[r2SCAN+rVV10] clean α-Al2O3(0001) surface, top Al atom (originally bonded to 3 O) carrying 3 Cl and 2 CO (the surface has 3 H on its O atoms), surface unit cell of 1.37 nm² (remark: a state may be metastable): outward displacement of the Al atom = 1.99 Å